| crystal | space group | system | theory | remark | result |
|---|---|---|---|---|---|
| (11-20)-oriented HfTi$_3$Bi$_2$P$_2$ surface | P3m1 | d$_{slab}$ = 9.2 Å | PBEsol | - | electron work function 4.2 eV |
| (110)-oriented NbV$_2$Mo surface | P4/mmm | d$_{slab}$ = 8.7 Å | HSE06 | - | density of states within about 0.2 eV of the Fermi energy 0.810 states/eV per atom |
| AgAu$_3$Al$_4$O$_8$ | Imm2 | - | HSE06 | doubtful: it includes the strain energy of another functional's geometry | excess enthalpy over a mechanical mixture of P63/mmc AgAlO$_2$ and P63/mmc AuAlO$_2$ -9.057 meV atom⁻¹ |
| HfTi$_2$Al$_2$ | - | slab model of the (100) surface, ~7 Å thick, indexed on the ordered crystal's axes, outermost Al replaced by In | r2SCAN | - | density of states within about 0.2 eV of the Fermi energy 0.988 states/eV per atom |